Calculated properties

According to DFT-PBEsol, rhombohedral LiCuTa2O6 [R-3, rhombohedral] (superlattice with 2/2 periodicity) has a B_0 of 192 GPa.
At the DFT-PBEsol level, orthorhombic RbO [Immm, orthorhombic] shows an E_form of -1.09 eV/atom. Measurements on it find a formation enthalpy of -472 kJ/mol for Rb2O2 (298 K).